Computed values

## CsScTl2Cl6 (space group R3)
PBEsol results
unit-cell edge length a: 7.681 angstrom
cell length c: 19.70 angstrom

## Hf2MoRu (space group P4/mmm), (110) surface, 4.6 Å slab
r2SCAN results
surface energy σ: 2.26 J/m^2

## Cs2CuMnCl6 (space group I4/mmm), (100) surface, 10.8 Å slab
r2SCAN results
average nearest-neighbor distance: 2.527 angstrom
distance between the top and bottom atomic planes of the slab: 10.60 angstrom
smallest interatomic separation: 2.206 angstrom

## CoC4N2H4Cl2 (space group Cmmm), freestanding sheet, 1 ML
HISS results
net magnetization: 0.23 μB per atom

## Ga2AlB2P5 (space group Cm)
r2SCAN results
electron band mass: 0.35 m_e

## Zr4PtCu (space group P4/mmm)
EAM (force field) results
volume per atom: 19.7 Å³ per atom

## Hf2Ge (space group I4/mcm), Sc-for-Hf substitution, substituted fraction x = 1/16
r2SCAN results
DOS within ~0.4 eV of EF: 0.454 states/eV per atom

## SrAl4O7 (space group C2/c), Mn-for-Al substitution (site 1 of 2), substituted fraction x = 1/8
PBEsol+U results
calculated maximum bandgap in the neighbourhood of the Fermi energy: 1.763 eV
calculated gap between the highest occupied and lowest unoccupied levels: 1.763 eV
measured: SrAl4O7 (C2/c): optical gap 5.11 eV (powder, doped with 15% Dy3+, combustion synthesis, UV absorption)

## ordered Cd0.5Hg0.5Se0.5Te0.5 (space group Pmc21)
HSE06 results
formation energy from the elements: -0.48 eV/atom

## SbSeO, S substituting for Sb in a sheet, 1 in 10
MACE-MPA-0 (machine-learned potential) results
ΔE_sub: 1.63 eV

## Hg2SSe (space group I-42d), (110) surface, 8.5 Å film
r2SCAN results
surface energy σ: 0.19 J/m^2

## SrAg2S2 (space group P-3m1), Na-for-Sr substitution, substituted fraction x = 1/9
r2SCAN results
ΔE_sub: 3.20 eV